Calculated properties

| Crystal | Symmetry | Case | Theory | Remark | Result |
|---|---|---|---|---|---|
| rhombohedral Pb2Mo3O8 | R3m | - | HSE | - | theoretical E_g 2.18 eV |
| VO(AsO4) | Cc | (110) surface | r2SCAN+rVV10 | may be polar | surface energy per unit area 0.92 J m⁻² |
| Ni2ZnGe3 | P-4m2 | - | r²SCAN | - | enthalpy of formation -0.16 eV/atom |
| orthorhombic barium copper tin sulfide (BaCu2SnS4) | Ama2 | - | HSE | - | V/N 23.7 Å³ per atom |
| monoclinic Fe2AsP3 | Pm | - | r2SCAN+rVV10 | - | total magnetic moment per atom 0.00 Bohr magnetons per atom |
| hexagonal W7MoSe16 | P-6m2 | - | r2SCAN+rVV10 | - | V/N 20.7 Å³ per atom |
| tetragonal Ba2CuTaNb2O10 | P4/mmm | - | r²SCAN | - | enthalpy of formation -2.88 eV/atom |
| Lu2SnS4 | P41212 | - | r²SCAN | - | density 5.44 g/cm³; energy relative to the most stable decomposition products 71 meV atom⁻¹; energy of cohesion 5.09 eV/atom |
| trigonal Ti2Co3Ga | P-3m1 | - | r²SCAN | - | compression modulus 179 GPa |
| MAB phase manganese aluminium boride | - | - | r²SCAN | - | total magnetic moment per atom 0.00 Bohr magnetons per atom |
| monoclinic Ba3SiO4(O2) | C2/c | - | r²SCAN | - | shear modulus μ 30 GPa; Young's modulus of elasticity 77 GPa |
| monoclinic dinickel germanide (Ni2Ge) | C2/m | - | r²SCAN | the magnetic order is undecided | total magnetic moment per atom 0.06 Bohr magnetons per atom |
| orthorhombic Re2P (013) | Pnma | - | r²SCAN | - | vacuum work function 4.72 eV |
| Ba5Ge3O | P4/ncc | - | r2SCAN+rVV10 | the magnetic order is undecided | total magnetic moment per atom 0.18 Bohr magnetons per atom |
| tetragonal Ra2MgO2F2 | I4/mmm | - | r²SCAN | - | enthalpy of formation -3.28 eV/atom |
| orthorhombic thorium diphosphate (ThP2O7) | Cmcm | - | r²SCAN | - | theoretical E_g 5.91 eV |